Computed values

Q: What does r2SCAN ΔSCF on r2SCAN+rVV10 geometries give for a Cl atom (bonded to Hf of the surface) of reacted NbCl5 (split into Cl4Nb (on Hf and O) and Cl (on Hf)) on clean (-111)-oriented monoclinic HfO2 surface (coverage 0.76 per nm²) (remark: not checked against measurements; other products may be lower)?
A: The core-level Cl 2p3/2 binding-energy shift relative to Cl bonded to Nb in gaseous NbCl5, a mean over 5 such atoms is -3.19 eV, the initial-state Cl 2p3/2 core-level shift vs. Cl bonded to Nb in gas-phase NbCl5, averaged over 5 such atoms is -2.44 eV and the ΔE_FS(Cl 2p3/2) relative to the mean over 5 Cl atoms bonded to Nb in gaseous NbCl5 is -0.75 eV.